Simulation summary

When the (111) surface of WN2 in Fd-3m is calculated with r2SCAN+rVV10, the E_surf is 1.44 J/m2.